LaRh2Al5 (Immm) was studied in r²SCAN, where its formation energy equals -0.8 eV/atom.
Within r²SCAN, Cs₃V₅O₁₄ (P31m) is found to have a formation energy of -2.6 eV/atom.
Mn3Fe (Pmmm) was studied in r²SCAN, where its formation energy equals 0.0 eV/atom.
Within r²SCAN, K₃NpSi₂O₈ (C2/m) is found to have a formation energy of -2.8 eV/atom.
NiInHfS3 (P-1) was studied in r²SCAN, where its formation energy equals -1.1 eV/atom.
Y₂At₃ (C2/m) was studied in r²SCAN+rVV10, where its formation energy equals -1.1 eV/atom.
ZnAl5 (Cm) was studied in r²SCAN, where its formation energy equals 0.1 eV/atom.
Within r²SCAN+rVV10, Sr₃In₂As₄ (C2/c) is found to have a formation energy of -1.0 eV/atom.
Within r²SCAN, BiWSbO6 (C2) is found to have a formation energy of -1.8 eV/atom.
AgInF6 (R-3) was studied in r²SCAN, where its formation energy equals -1.9 eV/atom.
LuAg₂ScO₄ (P3̄m1) was studied in r²SCAN, where its formation energy equals -2.5 eV/atom.
Within r²SCAN, Sr₆Ca₅Mg (Immm) is found to have a formation energy of 0.0 eV/atom.
Within r²SCAN+U, FeBO3 (P63/mmc) is found to have a formation energy of -2.0 eV/atom.
RbYP₂O₇ (P2₁/c) was studied in r²SCAN, where its formation energy equals -2.9 eV/atom.
Within r²SCAN+rVV10, KAcS2 (R-3m) is found to have a formation energy of -2.2 eV/atom.
Within r²SCAN+rVV10, SrCd₃Cl₈ (R3̄m) is found to have a formation energy of -1.8 eV/atom.
La₆Ir₄Pd (I4̄2m) was studied in r²SCAN, where its formation energy equals -0.7 eV/atom.
Hf₅Au₃ (P4/mmm) was studied in r²SCAN, where its formation energy equals -0.4 eV/atom.
Within r²SCAN, Ni₅In (Cmmm) is found to have a formation energy of 0.0 eV/atom.
C₂₆H₃₈Cl₂N₂O₄Ru₂ (P1̄) was studied in r²SCAN+rVV10, where its formation energy equals -0.2 eV/atom.
Within r²SCAN, Zn₃As₂O₆ (P2₁/c) is found to have a formation energy of -1.5 eV/atom.
MgRuIrSb (F-43m) was studied in r²SCAN, where its formation energy equals -0.3 eV/atom.
Within r²SCAN, NbRhPd₂ (I4/mmm) is found to have a formation energy of -0.4 eV/atom.
AgBePO₄ (I4̄) was studied in r²SCAN, where its formation energy equals -2.1 eV/atom.
InAlF4 (C2/m) was studied in r²SCAN+rVV10, where its formation energy equals -3.2 eV/atom.
Y(OH)₂I (P2₁/m) was studied in r²SCAN+rVV10, where its formation energy equals -2.1 eV/atom.
Within r²SCAN, HfCr₂Al₅ (I4/mmm) is found to have a formation energy of -0.3 eV/atom.
Within r²SCAN+U, MgCdMnF₆ (P3̄1c) is found to have a formation energy of -3.1 eV/atom.
TiSn₂V₂S₆ (C2/m) was studied in r²SCAN, where its formation energy equals -1.0 eV/atom.
MnRhIr₃ (Cm) was studied in r²SCAN, where its formation energy equals -0.2 eV/atom.
Within r²SCAN+rVV10, Sr₃La₂Pt₄Zn₂ (P3̄m1) is found to have a formation energy of -0.8 eV/atom.
Within r²SCAN, Mg₂NiPt (Cmmm) is found to have a formation energy of -0.5 eV/atom.